compound & method & remark & thermochemical threshold energy at 0 K [eV] \\
\hline
gas-phase dissociative electron attachment e⁻ + YCl3(SMe2) → YCl2(SMe2)⁻ (as loosely held pieces) + Cl & PBE0-D3(BJ)//ωB97X-D3(BJ) & not checked against measurements; a ground state's spin is unsure & 4.94 \\